Computed values

When a free-standing (010) film of 2 cation layers cut from polar orthorhombic (Pca21) ZrO2 (polar axis c, with 2 × (O replaced by 2 F) on each face per 27 Å² cell) is calculated with one-shot HSE06 on r2SCAN+rVV10 orbitals and geometries (remark: not checked against measurements; the film left that phase as it relaxed, and what it became depends on the search; rough, as the bare film leaves this phase), the energy change from the bare film (per O replaced by 2 F, taking up HF and giving off H2O, negative if favorable) is -2.185 eV.

We ran one-shot HSE06 on r2SCAN+rVV10 orbitals and geometries on a free-standing (001) film of 2 cation layers cut from tetragonal (P42/nmc) HfO2 (indexed on a 3.6 × 3.6 × 5.2 Å cell, with 2 × (O replaced by 2 F) on each face per 25 Å² cell) (remark: not checked against measurements; the film left that phase as it relaxed, and what it became depends on the search; the bare film was held to its symmetry) and found that its energy change from the bare film (per O replaced by 2 F, taking up HF and giving off H2O, negative if favorable) is -2.069 eV.